Calculated properties

| crystal | system | functional | remark | domain wall energy per unit area [mJ/m²] |
|---|---|---|---|---|
| the 180° domain wall on (010) in polar orthorhombic (Pca21) HfO2 | with the tetragonal pattern kept and the polar layers in register, strained across the polar axis by +3% along a and 0% along b | r2SCAN | not checked against measurements; the functionals may have ended in unlike forms of the wall | 278.5 |